When Si2H6(a) + Cl(a) → SiH3SiH2(a) + HCl(a) on NiSi2(111) (Si-terminated) is calculated with optB88-vdW//rev-vdW-DF2 (remark: not checked against measurements), the reaction energy (each species adsorbed separately) is 0.70 eV.
We ran optB88-vdW//rev-vdW-DF2 on the elementary step CH2CHCH2O* + * → CH2CHCHO* + H* on Cu(111) (remark: not checked against measurements) and found that its reaction energy (each species adsorbed separately) is 0.27 eV.